Formula  Symmetry  Functional  Mean atomic volume [Å³/atom]
RbKIF2  I4/mmm  r²SCAN  25.6